Computed values

pre-abstraction complex for TiBr4 + CH3 → TiBr3 + CH3Br (gas phase), doublet by ωB97M-V//ωB97X-D3(BJ) (remark: not checked against measurements) => ΔH_298 with respect to the isolated reactants -1.6 kJ mol⁻¹
3C-SiC (F-43m), Pb substitutional on Si (PbSi), neutral, 1e20 defects/cm³ by r2SCAN + T-matrix and Boltzmann transport (remark: this method missed its lab check) => average phonon-defect scattering rate at 2 THz 6.3 ns⁻¹, average phonon-defect scattering rate at 3 THz 290 ns⁻¹, average phonon-defect scattering rate at 4 THz 370 ns⁻¹, average phonon-defect scattering rate at 6 THz 65 ns⁻¹, average phonon-defect scattering rate at 8 THz 61 ns⁻¹, average phonon-defect scattering rate at 12 THz 68 ns⁻¹
gaseous WCl5(OiPr), name: pentachloro(isopropoxo)tungsten by r2SCAN-D4//ωB97X-D3(BJ) (remark: not checked against measurements) => vertical ionization energy 9.86 eV, vertical electron affinity 3.08 eV, electron affinity (adiabatic) 3.37 eV, first VDE of the corresponding monoanion 3.47 eV
GaN:Ge (P6_3mc, N_Ge = 6.1×10²⁰ cm⁻³, substitutional on 1.39% of the N sublattice), periodic array of neutral dopants, at the undoped r2SCAN lattice, no spin-orbit coupling by TASK on r2SCAN geometries (remark: not checked against measurements) => energy of the lowest majority-spin VBM-derived level relative to the undoped VBM -0.069 eV, spectral weight of the lowest majority-spin VBM-derived level 77 %, doping-induced shift of the second-lowest level of the split valence band edge (majority spin) 0.805 eV, spectral weight of the next-to-lowest majority-spin level formed by the splitting of the top of the valence band 14 %
polar orthorhombic (Pca21) ZrO2 with Y on 12.5% of the cation sites and compensating vacancies on 3.12% of the O sites, with the dopants filling adjacent cation planes in turn, normal to the polar phase's c axis, stress-free, Zr28Y4O62 cell by HSE06 hybrid DFT (remark: not checked against measurements; the polar phase is strongly distorted) => computed band gap (counting any defect levels) 5.24 eV
aqueous substitution reaction between H3PO4 and Si(OH)3(OAl(OH)2(H2O)) yielding Si(OH)3(OP(O)(OH)2) and Al(OH)3(H2O), undissociated molecules at 1 mol/L in pure water, no explicit solvent by LC-ωPBE-D3(BJ)/SMD//B3LYP-D4 (remark: checked against only a few measurements) => reaction Gibbs energy Δ_rG at 25 °C 23.5 kJ mol⁻¹
Mo(N2) → Mo + N2 (gas phase) by PBE0-D3(BJ)//ωB97X-D3(BJ) (remark: not checked against measurements) => dissociation energy at 0 K 0.02 eV
amorphous InGaZnO4, Ga atom (bonded to 4 O; 2.89 Å from the defect) at an O vacancy (charge 0; the missing O was bonded to 3 In and 1 Ga; nearest metals In at 1.9 Å, In at 2.0 Å, In at 2.5 Å, Ga at 2.5 Å and Ga at 2.9 Å) by HSE06 on r2SCAN geometries (remark: such values missed their lab check; a learned potential made the glass) => ⁷¹Ga quadrupolar coupling constant C_Q -11.5 MHz
P at the coincidence interface of Cu(111) with N-terminated TiN(111), one solute atom per 0.66 nm², matched at 4:3 surface cells, rotated by 30°, TiN strained by -2.4% and -2.4% by r2SCAN meta-GGA (remark: this method missed its lab check; an idealized interface, with no sites tried inside the TiN) => Rice-Wang strengthening energy per solute atom (positive = strengthening, negative = embrittling), solute remaining on the Cu surface -0.79 eV, segregation-induced change in ideal work of fracture per unit area, solute ending up on the Cu fracture surface -0.19 J/m²
HF-assisted hydrolysis of the Si–Ge bond in the SiGe cluster model SiH2(GeH3)-GeH3 in aqueous solution, 3 further explicit waters, etchant at 1 mol/L, direct path with no adduct by LC-ωPBE-D3(BJ)/SMD//B3LYP-D4 (remark: this method missed its lab check) => G_rel of the reactant complex (RC) at 25 °C, with the infinitely separated reactants set to zero 25.1 kJ mol⁻¹, ΔG_TS1 vs. isolated reactants (Si-O forms, Si-Ge breaks, H transfer, 25 °C) 135.1 kJ mol⁻¹, G(intermediate) − G(separated reactants) at 25 °C (bond broken, new group on the center) 135.8 kJ mol⁻¹, G(TS2, 4 H transfers) − G(separated reactants) at 25 °C 129.5 kJ mol⁻¹, relative Gibbs energy of the post-reaction complex (25 °C, separated reactants as zero) -16.8 kJ mol⁻¹
layer-ordered Zr-doped m-HfO2 (P21/c, 25% of cations, consecutive cation planes filled in turn normal to the polar phase's a direction), stress-free, Hf24Zr8O64 cell by HSE06 hybrid DFT => smallest pseudocubic lattice constant 5.132 angstrom, intermediate pseudocubic lattice parameter 5.180 angstrom, largest pseudocubic lattice parameter 5.307 angstrom
α-cristobalite SiO2(101) with 4.9 F per nm², etch step (*O)3SiF + CF4(g) → (*O)2SiF2 + *OCF3 (CF4 breaking the Si-O back bond), 1.63 nm² cell by HSE06-D3(BJ)//r2SCAN+rVV10 with a CCSD(T) cluster correction (remark: r2SCAN+rVV10 missed its lab check on barriers) => reaction barrier measured from the adsorbed initial state 3.85 eV, ΔE_TS vs. isolated reactants 3.69 eV, E_a (reverse) 3.14 eV, effective barrier (largest energy rise from an earlier to a later state along the pathway) 3.85 eV
amorphous In-Ga-Zn oxide (In:Ga:Zn = 2:2:1), O atom (bonded to 3 In and 1 Ga; 2.56 Å from the defect) at interstitial H (charge -1; as a hydroxyl; nearest metals Ga at 2.4 Å, In at 2.6 Å, In at 2.6 Å, In at 2.6 Å and In at 2.9 Å) by r2SCAN meta-GGA (remark: not checked against measurements; a learned potential made the glass; it may ionize in a larger cell; metals trap two of the electrons, and in HSE06 such forms are almost never as stable as charge +1; without the cell's charged background, about 0.2 eV higher per unit of positive charge; with the core hole its sign may differ) => O 1s XPS binding energy shift (initial-state approximation) referenced to the mean of all O sites in the defect-free film 0.01 eV, defect-induced initial-state shift in the O 1s binding energy of the same atom -0.41 eV
the gas-phase dissociative ionization e⁻ + TaOI2 → TaOI⁺ + I + 2 e⁻ by CCSD(T)//ωB97X-D3(BJ) (remark: not checked against measurements) => thermochemical threshold at 0 K 11.40 eV
wurtzite AlN (P63mc), Hf on Al's site by HSE06 hybrid DFT (remark: a lower state may be missing; a charge may not be stable; a further charge may be stable; this method missed its lab check) => lowest value of q among the stable charge states -1 e
gaseous HCOOMe, name: methyl formate by ωB97X-D3(BJ) => net Hirshfeld charge on the CH3 fragment 0.16 e, lowest Hirshfeld partial charge on any O atom -0.27 e, maximum Hirshfeld atomic charge q_max(O) -0.14 e, net Hirshfeld charge on the CH fragment 0.26 e
β-Si3N4(0001) with 6.0 NH2 and 6.0 NH per nm², surface N atom (bonded to 2 H, and to S of the adsorbate; 1.5 Å above the adsorbate-free surface's top heavy atom) beside reacted atomic S (turned into H2NS (with NH2 from the slab, on Si)), coverage 0.67 per nm² by r2SCAN on r2SCAN+rVV10 geometries (remark: other products may be lower) => net Bader charge of the nitrogen atom in the ground state -1.17 e, Bader charge of N with the core hole (hole charge included) -1.15 e
monoclinic ZrO2(-111), hydroxylated (4.5 bridging OH per nm²), reaction O-H* + Ru(EtCp)2 → O-Ru(EtCp)* + EtCpH (Ru(EtCp)2 = bis(ethylcyclopentadienyl)ruthenium) at a full inhibitor layer of butanethiol (bound by BuSH + OH* → C4H9S* + H2O; 3.0 per nm²), 1.33 nm² cell, gas at 10 Pa by transition-state theory on HSE06-D3(BJ)//r2SCAN+rVV10 (remark: not checked against measurements; from a constrained structure, not a true saddle; with estimated vibrations) => log10 of the first-order rate constant for reaction of the adsorbed species, in s⁻¹, at 250 °C -23.2
CH2NH adsorbed on the Hf/N-terminated HfN(100) surface by rev-vdW-DF2 => ΔZPVE on adsorption 0 eV, Bader charge on the adsorbate (net) -1.10 e, adsorbate-induced work function change, one adsorbate per 1.03 nm² 0.23 eV, harmonic ν_max of the adsorbate 3380 cm-1
GaN(10-10) with each surface Ga terminated by one F and each surface N by one H, etch step *NH + HF(g) → F (on 1 Ga) + *NH-H (HF splitting its H-F bond), 0.99 nm² cell by HSE06-D3(BJ)//r2SCAN+rVV10 (remark: not checked against measurements) => reactant adsorption energy (negative if bound) -0.54 eV, reaction energy from separated reactants to product 0.93 eV
S–Cr pair (neutral atoms, isolated), lowest electronic state found by scalar-relativistic r2SCAN => E(next) − E(lowest) for the electron configurations found at R = 1.2 Å 0.03 eV, E(next) − E(lowest) for the electron configurations found at R = 1.3 Å 0.11 eV, E(next) − E(lowest) for the electron configurations found at R = 1.4 Å 0.02 eV, E(next) − E(lowest) for the electron configurations found at R = 1.5 Å 0.25 eV, E(next) − E(lowest) for the electron configurations found at R = 1.6 Å 0.52 eV
clean (110) surface of tungsten, reaction BuPO3H2 → O2P(OH)Bu* + H* (by O-H scission; BuPO3H2 = butylphosphonic acid), 1.13 nm² cell by optB88-vdW//r2SCAN+rVV10 (remark: r2SCAN+rVV10 missed its lab check on barriers) => energy barrier with respect to the adsorbed state 0.15 eV, saddle-point energy relative to the isolated reactants -1.69 eV
substitutional O at the Al site 2.5 Å below the Al/Sc-terminated Al3Sc(111) surface, O relaxes off the site by BEEF-vdW on rescaled rev-vdW-DF2 geometries (remark: the same calculation in rev-vdW-DF2 missed its lab check on pure metals; metastable, as the impurity lies lower away from the site) => E_f(O_Al) referenced to H2O(g) − H2(g) and solid Al 0.38 eV, ΔE_seg (this site minus the equivalent site at 4.9 Å depth) -0.21 eV
bixbyite In2O3 (Ia-3), F substitutional on O (FO), charge +1 by r2SCAN meta-GGA (remark: such values missed their lab check) => initial-state chemical shift of the oxygen 1s binding energy, referenced to the perfect host, for the atom with the 3rd highest value among 3 distinct kinds located 2.8 Å from the centre of the defect 0.42 eV, mean initial-state O 1s binding energy shift from the pristine crystal for 3 atoms at 2.8 Å from the defect centre, 2nd highest in value of 3 inequivalent sets there 0.57 eV, initial-state O 1s ΔBE referenced to the defect-free host (1 atom, distance to defect center 2.8 Å, algebraic maximum over 3 nonequivalent sites at that distance) 0.61 eV, ΔE_B(O 1s) relative to the perfect crystal (initial state, mean of 2 atoms 3.2 Å from the defect centre) 0.40 eV, ΔE_B(O 1s) relative to the perfect crystal (initial state, mean of 2 atoms 3.3 Å from the defect centre) 0.39 eV, ΔE_B(O 1s) relative to the perfect crystal (initial state, mean of 2 atoms 3.6 Å from the defect centre) 0.36 eV
reaction Ti(CH3CH(CH3)OH)(CH3CH(CH3)O)N* → Ti(CH3CH(CH3)O)N* + CH3CH(CH3)OH* on N/Ti-terminated TiN(100) by r2SCAN+rVV10//rev-vdW-DF2 (remark: the same calculation in rev-vdW-DF2 missed its lab check; the top lies below the separated reactants or products) => forward barrier E_a,fwd, referenced to the adsorbed reactant 0.67 eV
wurtzite ZnO (P63mc), interstitial O, charge 0 by r2SCAN meta-GGA (remark: such values missed their lab check, which had only other elements) => ΔE_B(Zn 2p) relative to the perfect crystal (initial state, mean of 2 atoms 1.9 Å from the defect centre) 0.11 eV, initial-state Zn 2p core-level shift ΔE_B with respect to the perfect crystal for the atom at 2.6 Å from the defect centre -0.11 eV, initial-state Zn 2p core-level shift ΔE_B with respect to the perfect crystal for the atom at 2.7 Å from the defect centre 0.08 eV, initial-state Zn 2p core-level shift ΔE_B with respect to the perfect crystal for the atom at 2.9 Å from the defect centre 0.00 eV, initial-state Zn 2p core-level shift ΔE_B with respect to the perfect crystal for the atom at 3.2 Å from the defect centre 0.00 eV
diamond cubic Si, N–C complex (N_{i}–C_{i}), charge 0, spin 1/2, about Cs symmetry, nucleus: Si with 1 N at 1.74 Å, 1 C at 1.84 Å and 3 Si at 2.32 to 2.50 Å, 1.84 Å from the atom with the most spin, mean of 2 alike by HSE06 hybrid DFT => N↑ − N↓ in the atom's Voronoi cell 0.013 electrons, PAW-sphere s spin population of the atom -0.004 electrons, integrated p spin density inside the atomic PAW sphere -0.011 electrons, d-orbital spin population in the atom's PAW sphere 0.014 electrons
one Cu atom on free-standing monolayer h-BN with a single B vacancy, at 6% biaxial tension, where it lands by r2SCAN+rVV10 => Cu Bader charge 1.05 e, μ_Cu (Hirshfeld) 0.83 μ_B, total magnetic moment 2 μ_B, d_min(Cu–N) 1.85 angstrom
[Ru(C3H6NO3)(H2O)4]²⁺(aq), octahedral, doublet, ligand bound by 1 amine N and 1 carboxyl O, protonated at alcohol O; ligand, in any protonation state: L-serinate by ωB97M-V/SMD//B3LYP-D4 with 12 explicit outer waters => total IAO charge on the outer water molecules 0.61 e
the aqueous oxidation of the Si-H bond of Si(GeH3)2(OH)-H (a cluster model of SiGe) by H2O2, 3 further explicit waters, etchant at 1 mol/L, multistep oxidation by r2SCAN-D4/SMD//B3LYP-D4 (remark: this method missed its lab check) => ΔG‡(25 °C, largest rise from reactants or any earlier minimum) 71.2 kJ mol⁻¹, base-10 logarithm of the per-bond Eyring rate in s⁻¹ at 25 °C and an etchant concentration of 1 mol L⁻¹ 0.3
the gas-phase dissociation Ru(EtCp)Et(CO) → Ru(EtCp)(CO) + C2H5 by r2SCAN-D4//ωB97X-D3(BJ) (remark: not checked against measurements) => dissociation energy at 0 K 2.82 eV
mitrofanovite Pt3Te4, r2SCAN structure by r2SCAN meta-GGA (remark: without dispersion, so weakly bound layers or chains may lie too far apart) => mean Fermi velocity v_F 7.32 ×10⁵ m/s